Simulation summary

We ran r2SCAN+rVV10 on the reaction Ru(dmbd)(CO)3 → Ru(dmbd)(CO)2* + CO* (Ru(dmbd)(CO)3 = tricarbonyl(2,3-dimethylbutadiene)ruthenium) at a full inhibitor layer of pyridine (bound by pyridine → pyridine*; 2.5 per nm²) on bare Ru(0001) (1.57 nm² cell) (remark: not checked against measurements; other bonds change too; the inhibitors move aside, over an unknown barrier) and found that its reaction energy before product desorption, relative to the separated reactants is -3.00 eV.
When CH3N* → CH2N* + H* on Mo(321) is calculated with optB88-vdW//rev-vdW-DF2 (remark: not checked against measurements), the reaction energy at infinite separation of the adsorbed species is -0.48 eV.